Simulation summary

PBEsol+SOC gives Ba$_{3}$Ti$_{2}$Se$_{6}$ (space group I4/mmm) a largest orbital moment on one atom, in size of 0.015 μB.